Simulation summary

When ScAl2B6 [P6/mmm, No. 191] is calculated with HSE06, the incompressibility is 200 GPa.
When GaAlBP3 [P3m1, No. 156] is calculated with PBEsol, the incompressibility is 99 GPa.
We ran HSE06 on La4Pd2Zn2BC [I4/mmm, No. 139] and found that its incompressibility is 71 GPa.
We ran SG4 on CuGa3P2S2 [P-4m2, No. 115] and found that its incompressibility is 87 GPa.
When MgAl2Se2S2 [P2, No. 3] is calculated with PBEsol, the incompressibility is 45 GPa.
When ZrSi2C3 [Imm2, No. 44] is calculated with PBEsol, the incompressibility is 186 GPa.
When Ru4RhAl5 [P4/m] is calculated with PBEsol, the incompressibility is 219 GPa.
When TaNiCu [P-6m2] is calculated with HSE06, the incompressibility is 202 GPa.
We ran PBEsol on Al4N2PSb [Pm, No. 6] and found that its incompressibility is 108 GPa.
When Na2SrPbCl6 [R3] is calculated with PET-OMat-S (machine-learned potential), the incompressibility is 21 GPa.
We ran PBEsol on InB6P7 [Imm2, No. 44] and found that its incompressibility is 142 GPa.
When YHTe2 [P21/m, No. 11] is calculated with PET-OMAD-S+D3(BJ) (machine-learned potential), the incompressibility is 28 GPa.
When La2GaSi2 [Immm, No. 71] is calculated with PET-MAD-S 1.6 (machine-learned potential), the incompressibility is 49 GPa.
We ran PBEsol on FrNa2TaO4 [I-42m, No. 121] and found that its incompressibility is 40 GPa.
We ran r²SCAN+D3(BJ) on Al2Ti4O11 [P-1, No. 2] and found that its incompressibility is 47 GPa.
We ran HSE06 on TiCuCoAl [F-43m, No. 216] (remark: doubtful: a missing or small moment may come from starting with too little spin, or none) and found that its incompressibility is 172 GPa.
We ran PET-MAD-S 1.6+D3(BJ) (machine-learned potential) on BaLaO2Cl [P4mm, No. 99] and found that its incompressibility is 43 GPa.
We ran PET-MAD-S 1.6 (machine-learned potential) on B4P2AsSb [R3m, No. 160] and found that its incompressibility is 142 GPa.
When GaAlInB2N5 [Cm, No. 8] is calculated with MACE-MPA-0 (machine-learned potential), the incompressibility is 199 GPa.
When Zr2CrN [R-3m] is calculated with SevenNet-0 (machine-learned potential), the incompressibility is 103 GPa.
We ran PBEsol on Ag2SnPbBr6 [Cm, No. 8] and found that its incompressibility is 16 GPa.
When SrPt2ZnCd [I-4m2] is calculated with PBEsol, the incompressibility is 93 GPa.
As measured, CdTe (zincblende, F-43m) has a bulk modulus of 42.5 GPa (ultrasonic). We ran r²SCAN on cadmium telluride [Cmc21, No. 36] and found that its incompressibility is 40 GPa.
We ran PBEsol on Sc5Co4Ni [P4/mmm, No. 123] and found that its incompressibility is 124 GPa.